Simulation summary

HSE12s+SOC predicts that cubic Ca1 In1 Li1 Y1 [F-43m] has a computed band gap of 0.0 eV. r²SCAN+rVV10 predicts that tetragonal Ag1 Br4 Co1 Cu1 [I-4] has a volume of 27 Å³/atom.